DFT results

An Al–As defect pair (AlSi–AsSi) in α-quartz SiO₂ (defect charge 0, C1 point symmetry) was studied in DFT (r2SCAN), where its mean Al–O distance (defect Al to 3 O neighbours) equals 1.717 angstrom and its total spin moment m_spin equals 0 Bohr magnetons.